Calculated properties

Formula; Space group; System; experiment; Theory; Remark; Result
Ba3Mo2O5N2; Imm2; -; -; r²SCAN; -; net moment 0.00 μB/atom
EuLi₅Ge₂; R3̄m, No. 166; -; -; r²SCAN+rVV10; the magnetic order is undecided; "largest atomic moment 6.72 μB; magnetisation 0.00 T; size of the spin polarisation at Fermi level 0.0 %; lead of parallel spins over the best other order -1 meV per magnetic atom"
VInO₄; Cmcm, No. 63; -; VInO4 (phase not stated): density = 4.61 g/cm³ (crystalline phase); GGA-PBEsol; -; density 4.68 g/cm³
TiO₂; Im3̄m, No. 229; -; -; r²SCAN+U; -; net moment 0.00 μB/atom
BaCsF₃; R3c, No. 161; -; -; r²SCAN0; -; computed band gap 8.79 eV
PtRaLi; P6₃/mmc, No. 194; -; -; r²SCAN; -; net moment 0.00 μB/atom
KGaC₂O₆; R3̄, No. 148; -; -; r²SCAN; -; bulk modulus 66 GPa
LiCrVO3; C2; -; -; r²SCAN+U; -; computed least direct gap 1.63 eV
CsOH·2H₂O; P4mm, No. 99; -; -; r²SCAN; -; computed least direct gap 5.27 eV
NiPdPt2S4; Cmmm; -; -; r²SCAN+rVV10; -; "density 8.00 g/cm³; energy above competing phases 28 meV/atom; cohesive energy 4.71 eV/atom"
AuNi₄Y; F4̄3m, No. 216; no spin; -; r²SCAN; -; bulk modulus 164 GPa
MoPbRa₂O₆; I4/m, No. 87; -; -; r²SCAN; -; computed least direct gap 1.66 eV